cuprostibite (Cu2Sb), (001) facet, 12.3 Å thick; DFT (PBEsol) (remark: doubtful: it includes the strain energy of another functional's geometry); E_surf 0.8 J m-2
rock-salt SnSe [Fm-3m], (001) surface, 15.1 Å film; DFT (PBEsol) (remark: doubtful: it includes the strain energy of another functional's geometry); E_surf 0.3 J m-2